## Mn2GeS4 (I41/amd), Br substituting for S, 1 in 16
optPBE-vdW results
density of states within about 0.4 eV of the Fermi level: 0.631 states/eV per atom
spin polarisation near the Fermi level: -14.17 %
net spin moment of the cell: 27.87 μB
largest spin moment on one atom: 3.531 μB

## Ca2Pd3Bi (R-3m), neutral Pd(Bi), supercell of 24 atoms
mBEEF results
density of states within about 0.4 eV of the Fermi level: 0.410 states/eV per atom

## inverse Heusler Mn2CoGe, Pb(Ge), 1 out of 8
DFT-PBEsol results
remark: doubtful: the average over energy may be far from the value at the Fermi level itself, and can even change the other way
density of states within about 0.4 eV of the Fermi level: 0.775 states/eV per atom
spin polarisation near the Fermi level: 59.74 %

## La2Pt4SnSi3 (P-4m2), neutral Pt-on-La antisite, 30-atom cell
DFT-r2SCAN results
density of states within about 0.4 eV of the Fermi level: 0.424 states/eV per atom

## Ca5Pd2 (C2/c)
DFT-PBEsol results
density of states within about 0.4 eV of the Fermi level: 0.587 states/eV per atom

## BaSrZn2 (R3m)
r2SCAN+SOC results
density of states within about 0.4 eV of the Fermi level: 0.932 states/eV per atom

## CaMg2LaAg4 (R-3m), neutral V(Ag) (14-fold site), supercell of 32 atoms
vdW-DF2 results
density of states within about 0.4 eV of the Fermi level: 0.601 states/eV per atom

## Zr2NbSe6, two-dimensional crystal
MS0 results
remark: doubtful
density of states within about 0.4 eV of the Fermi level: 0.422 states/eV per atom

## Sc2IrCrO8 (Cmmm), neutral O vacancy (next to 1 Cr and 2 Sc), 24-atom cell
DFT-r2SCAN results
density of states within about 0.4 eV of the Fermi level: 0.340 states/eV per atom
spin polarisation near the Fermi level: -3.12 %
net spin moment of the cell: 6.096 μB
largest spin moment on one atom: 1.772 μB

## La3Pt4Zn2Cd2 (Imm2)
DFT-PBEsol results
density of states within about 0.4 eV of the Fermi level: 0.527 states/eV per atom
energy of mixing from La3Pt4Zn4 and La3Pt4Cd4 in the Immm structure: 12.82 meV/atom

## Hf2TaSnS8 (P3m1), Ti(Hf) (site 2 of 2), 1 out of 8
optB88-vdW results
density of states within about 0.4 eV of the Fermi level: 0.219 states/eV per atom

## La4GeBiTe2 (P2/m)
DFT (LDA) results
density of states within about 0.4 eV of the Fermi level: 0.327 states/eV per atom

## LaNiIn (P31m)
AM05 results
density of states within about 0.4 eV of the Fermi level: 0.734 states/eV per atom

## AgAu5Ge2 (Amm2)
r2SCAN-L results
density of states within about 0.4 eV of the Fermi level: 0.314 states/eV per atom

## W2TiMoSi4 (Pmm2), Nb(W) (site 3 of 4), 1 out of 8
HSEsol results
density of states within about 0.4 eV of the Fermi level: 0.331 states/eV per atom

## Pt8Bi (C2/m)
OFR2 results
density of states within about 0.4 eV of the Fermi level: 1.047 states/eV per atom